Computed values

HSE06 with spin–orbit coupling run on gallium phosphide/GaAs1−xPx (x = 0.5) heterojunction on GaP(001) finished: conduction band offset of GaAs0.5P0.5 with respect to GaP = -0.0109 eV, valence band offset of GaP with respect to GaAs0.5P0.5 = -0.392 eV, calculated Eg(GaP) = 2.22 eV, calculated Eg(GaAs0.5P0.5) = 1.82 eV